Computed values

compound  symmetry  system  functional  distance from Be to its nearest atom (in the bulk, charge +2) [Å]  Löwdin charge of Be (in the bulk, charge +2) [e]
aluminum nitride (AlN)  P6_3mc  interstitial Be at the ⟨a+c⟩ mixed TD, Burgers vector b = 1/3⟨11-23⟩, ξ ∥ [0001], glide plane (1-100), most stable core structure found, defect spacing of 10.0 Å along the dislocation line  r2SCAN meta-GGA  1.66  1.62